[r2SCAN with HSE06 band edges] Al17N3O21 in P1, triclinic, S dopant on a N site (S_N), site 1a at 0.48 0.24 0.51, in the growth that favours it most (remark: further charges may be stable): ΔEf(q = +1) with the Fermi energy at the VBM = -1.49 eV
[r2SCAN with HSE06 band edges] Ba2ZnO3 in C2/c, Cl on O's site, site 8f at 0.18 0.33 0.87, in the growth that favours it most (remark: further charges may be stable): ΔEf(q = +1) with the Fermi energy at the VBM = -1.11 eV
[r2SCAN with HSE06 band edges] BaTi2O5 in Pnma, Cl on O's site, site 4c at 0.1 0.25 0.92, in the growth that favours it most (remark: further charges may be stable): ΔEf(q = 0) with the Fermi energy at the VBM = 1.47 eV
[r2SCAN with HSE06 band edges] Bi2CaHfO6 in R3, rhombohedral, Nb dopant on a Hf site (Nb_Hf), in the growth that favours it most: ΔEf(q = +1) with the Fermi energy at the VBM = -2.31 eV, ΔEf(q = 0) with the Fermi energy at the VBM = 0.78 eV, ΔEf(q = -1) with the Fermi energy at the VBM = 4.17 eV, ΔEf(q = -2) with the Fermi energy at the VBM = 7.79 eV, ΔEf(q = -3) with the Fermi energy at the VBM = 11.04 eV
[r2SCAN with HSE06 band edges] Ca2O3Zn in Cmc2_1, orthorhombic, Cl dopant on an O site (Cl_O), site 8b at 0.15 0.18 0.51, in the growth that favours it most (remark: further charges may be stable): ΔEf(q = +1) with the Fermi energy at the VBM = -1.27 eV
[r2SCAN with HSE06 band edges] rhombohedral barium titanate in R3m, rhombohedral, interstitial Cr (Cr_i), in the growth that favours it most (remark: further charges may be stable): ΔEf(q = +6) with the Fermi energy at the VBM = -7.28 eV, ΔEf(q = +5) with the Fermi energy at the VBM = -6.65 eV, ΔEf(q = +4) with the Fermi energy at the VBM = -5.67 eV, ΔEf(q = +3) with the Fermi energy at the VBM = -4.53 eV, ΔEf(q = +2) with the Fermi energy at the VBM = -2.80 eV
[r2SCAN with HSE06 band edges] O8Sr6Zr in Fm-3m, cubic, Nb dopant on a Zr site (Nb_Zr), in the growth that favours it most (remark: further charges may be stable): ΔEf(q = +1) with the Fermi energy at the VBM = -3.92 eV, ΔEf(q = 0) with the Fermi energy at the VBM = 0.68 eV, ΔEf(q = -1) with the Fermi energy at the VBM = 5.74 eV, ΔEf(q = -2) with the Fermi energy at the VBM = 11.07 eV
[r2SCAN+rVV10 with HSE06 band edges] β-zirconium nitride bromide, O dopant on a N site (O_N), in the growth that favours it most (remark: further charges may be stable): ΔEf(q = 0) with the Fermi energy at the VBM = 0.05 eV
[r2SCAN+rVV10 with HSE06 band edges] AsCuO4 in C2/m, monoclinic, W dopant on an As site (W_As), in equilibrium with the phases into which the crystal would decompose: ΔEf(q = +1) with the Fermi energy at the VBM = -0.04 eV, ΔEf(q = 0) with the Fermi energy at the VBM = 1.33 eV
[r2SCAN with HSE06 band edges] barium tetratitanate (BaTi4O9) in Pmmn, orthorhombic, Ba self-interstitial (Ba_i), in the growth that favours it most (remark: further charges may be stable): ΔEf(q = +2) with the Fermi energy at the VBM = -3.91 eV, ΔEf(q = +1) with the Fermi energy at the VBM = 0.00 eV
[r2SCAN with HSE06 band edges] B2CsNbO6 in Pmn2_1, orthorhombic, Ti dopant on a Nb site (Ti_Nb), in the growth that favours it most: ΔEf(q = +2) with the Fermi energy at the VBM = -0.48 eV, ΔEf(q = +1) with the Fermi energy at the VBM = 0.31 eV, ΔEf(q = 0) with the Fermi energy at the VBM = 1.76 eV, ΔEf(q = -1) with the Fermi energy at the VBM = 3.24 eV
[r2SCAN with HSE06 band edges] double perovskite Ba2MgMoO6, La dopant on a Ba site (La_Ba), in the growth that favours it most (remark: further charges may be stable): ΔEf(q = +1) with the Fermi energy at the VBM = -2.87 eV, ΔEf(q = 0) with the Fermi energy at the VBM = 0.01 eV